## orthorhombic HgTaS2 [Pmc2_1], wavelength: 1425, thickness: 10
r2SCAN, from the optical spectrum results
conduction-electron plasma energy: 3.35 eV

## InSnTe [P3m1], wavelength: 300, thickness: 10
PBEsol, from the optical spectrum results
conduction-electron plasma energy: 7.15 eV

## CaNiZnSi [Cmcm], wavelength: 633, thickness: 10
PBEsol, from the optical spectrum results
conduction-electron plasma energy: 5.36 eV

## tetragonal SrIr2As2 [I4/mmm], wavelength: 633, thickness: 10
r2SCAN, from the optical spectrum results
conduction-electron plasma energy: 4.37 eV